compound	space group	system	method	result
LaSn	-	(001) slab, approximately 13 Å thick, with Sr on the outermost La sites	PBEsol	mean nearest-neighbor separation 3.127 Å; thickness d from the bottommost to the topmost atom 11.41 Å; first-neighbor distance from a substitutional site to the film's host atoms 3.413 Å
(110)-oriented Co₃CuAl₂ surface	P4mm	film thickness 5.9 Å	r2SCAN	mean nearest-neighbor separation 2.429 Å; slab thickness between the outermost nuclei 4.431 Å; shortest interatomic distance d_min 2.340 Å
(100)-oriented AgPSe surface	Pnma	film thickness 12.3 Å	r2SCAN	mean nearest-neighbor separation 2.291 Å; slab thickness between the outermost nuclei 10.38 Å; shortest interatomic distance d_min 2.228 Å
(001)-oriented AuSnSb surface	P2₁3	film thickness 10.0 Å	r2SCAN	mean nearest-neighbor separation 2.700 Å; slab thickness between the outermost nuclei 7.963 Å; shortest interatomic distance d_min 2.655 Å